DFT results

compound	symmetry	system	functional	remark	CBM depth below vacuum [eV]	expt.
rhombohedral Ni$_2$GeB$_2$O$_6$ (01$\bar{1}$5)	No. 148	terminated by O over NiBO$_2$, from the bulk band edges	HSE06	-	2.23	-
double perovskite NbInSr$_2$O$_6$ (001)	No. 14	terminated by 2 O over InNb, from the bulk band edges	HSE06	-	1.66	-
cubic Ga$_3$InSb$_4$ (110)	No. 215	terminated by Ga$_2$Sb$_2$ over InGaSb$_2$, from the bulk band edges	r2SCAN+rVV10	-	4.50	-
rhombohedral Al$_8$Sr$_{14}$Ge$_3$ (01$\bar{1}$2)	No. 148	terminated by 2 Sr over Al, from the bulk band edges	HSE06	-	2.62	-
AuAlSe2	P42/m	(100) surface, ending in half a plane of Au over Se, from the bulk band edges	r2SCAN+rVV10	-	3.14	-
monoclinic VP$_4$ (110)	No. 15	terminated by half a layer of P over P, from the bulk band edges	r²SCAN	-	4.83	-
strontium hexaaluminate (Al$_{12}$SrO$_{19}$)	-	(10$\bar{1}$2) surface plane, terminated by O (out of AlO) over half a layer of Al, AlO, O, 3 Al, Al$_2$O$_8$, O, 5 O, Sr, Al (out of AlO) and Al$_3$O$_2$, from the bulk band edges	HSE06	-	0.69	-
trigonal BiGeTe$_3$ (10$\bar{1}$2)	No. 162	terminated by Te over BiGe, Te, Te and Te, from the bulk band edges	r2SCAN+rVV10	-	4.45	-
WO3	Pbcm	(010) surface, ending in O over W, from the bulk band edges	HSE06	-	6.01	WO3 (P21/c): electron affinity 6.4 eV
Al2ZnSeS3(1-10) surface	P1	outermost layer a half-occupied layer of AlSeS, subsurface ZnAlS2, from the bulk band edges	r²SCAN	-	3.88	-
AgBF4	Pnma	(210) surface, ending in F over F, F and AgBF, from the bulk band edges	r²SCAN	-	4.23	-
monoclinic RhSi$_3$P$_3$ (100)	No. 4	terminated by half a layer of Si over P, P, Si and Si, from the bulk band edges	HSE06	-	3.91	-
monoclinic ZnCd$_2$Te$_3$ (33$\bar{1}$)	No. 9	terminated by ZnCd2Te3 over ZnCd2Te3, from the bulk band edges	r2SCAN+rVV10	-	4.14	-
monoclinic AuAsO$_4$ (021)	No. 15	terminated by O over half a layer of Au and As, from the bulk band edges	r²SCAN	-	5.84	-
orthorhombic SnAu$_2$SrS$_4$ (011)	No. 23	terminated by half a layer of Sr over S, from the bulk band edges	HSE06	-	3.17	-
tetragonal Al$_2$AsP (100)	No. 115	terminated by AlAs over AlP, from the bulk band edges	r²SCAN	-	4.18	-
MgIn2F4	C2/c	(010) surface, ending in 2 F over 2 In, from the bulk band edges	r²SCAN	-	2.64	-
orthorhombic HfSrO$_3$ (010)	No. 62	terminated by SrO over O, from the bulk band edges	HSE06	-	-0.76	-
Ag2HgGeTe3S	Cm	(110) surface, ending in half a plane of Te over Hg, from the bulk band edges	HSE06	-	4.61	-
Sr5Ga6O14	P21/c	(010) surface, ending in half a plane of Sr2Ga2O4 over O, from the bulk band edges	r²SCAN	-	2.17	-
CuMg2(PO4)2	P-1	(010) surface, ending in half a plane of Cu over O, from the bulk band edges	r²SCAN	-	5.18	-
AuGaO2	R-3m	(01-12) surface, ending in O over AuGa, from the bulk band edges	r²SCAN	-	4.81	-
rhombohedral ReTm$_6$O$_{12}$ (14$\bar{5}$0)	No. 148	terminated by 2 O over Tm$_6$ReO$_8$, from the bulk band edges	r²SCAN	4f levels left out	3.52	-
rhombohedral PdSr$_4$O$_6$ (01$\bar{1}$2)	No. 167	terminated by half a layer of Sr over O, from the bulk band edges	r²SCAN	-	0.18	-
orthorhombic Sr$_2$BN$_2$Cl (100)	No. 62	terminated by Cl over Sr, from the bulk band edges	HSE06	-	0.84	-
HgCdTe2	P3m1	(10-10) surface, ending in half a plane of HgTe over CdTe, from the bulk band edges	r2SCAN+rVV10	-	4.97	-
tetragonal In$_2$SrBa$_2$O$_6$ (103)	No. 139	terminated by Ba over O, from the bulk band edges	HSE06	-	1.62	-
orthorhombic Ag$_2$GeTe$_2$Se (110)	No. 36	terminated by GeTeSe over Ag, from the bulk band edges	r2SCAN+rVV10	-	5.00	-
SrMgF4	Cmc21	(010) surface, ending in F over SrF, from the bulk band edges	HSE06	-	0.78	-
KMgPO4·H2O	Pmn21	(110) surface, ending in H over O and O, from the bulk band edges	HSE06	-	0.12	-
monoclinic SnCdAg$_2$Se$_3$S (111)	No. 8	terminated by Se over Sn, from the bulk band edges	HSE06	-	5.05	-
monoclinic WSi$_2$O$_6$ (100)	No. 15	terminated by O over W, from the bulk band edges	HSE06	-	3.69	-